{"compound": "Si on C's site near the interface of SiO2 on the polar faces of 4H-SiC", "system": "5.8 Å into the 4H-SiC from interface 2, the C face, (000-1), of 4H-SiC against SiO2, at a site bonded to 4 Si", "method": "HISS", "remark": "one site in one model; shallow levels aren't counted", "thermodynamically stable charge state with E_F at the 4H-SiC valence band maximum [e]": 1, "lowest-formation-energy charge state at the 4H-SiC conduction band minimum [e]": 0.00}
{"compound": "O vacancy near the (0001)-oriented 4H-SiC/Al₂O₃ interface", "system": "interface 2 between 4H-SiC (C face, (000-1)) and amorphous Al₂O₃, 1.8 Å into the Al₂O₃, 3 Al nearest neighbours", "method": "HSE", "remark": "one site in one model; shallow levels aren't counted; includes a wider rearrangement of the stack; a lower structure may be missing", "thermodynamically stable charge state with E_F at the 4H-SiC valence band maximum [e]": 2, "lowest-formation-energy charge state at the 4H-SiC conduction band minimum [e]": -2}